DFT results

r²SCAN molecular dynamics predicts that the recoil ejection of CuBr from the surface of clean Cu(111) surface after addition of 1.5 Br/nm² (kick along the outward normal to the group CuBr as a whole with ligands that it shared with its neighbours, which has 9 Cu-Cu and 2 Br-Cu bonds to the surface and whose Cu lies 2.02 Å below the highest atom, 0.66 nm² cell at 0 K, one trajectory after a recoil of 5.29 eV) has a vertical displacement of CuBr at 21.85 fs of 0.570 Å, a vertical displacement of CuBr at 43.33 fs of 1.08 Å, a vertical displacement of CuBr at 65.67 fs of 1.56 Å, a vertical displacement of CuBr at 90.84 fs of 2.03 Å, a vertical displacement of CuBr at 120.77 fs of 2.5 Å and a vertical displacement of CuBr at 163.38 fs of 3.04 Å.